DFT results

TaZnGaAl (I-4m2); DFT (PBEsol); room-temperature resistivity: 15.5 μΩ·cm
VSb2 (I4/mcm); HISS (remark: without LO-TO splitting); ω_max(Γ): 267 1/cm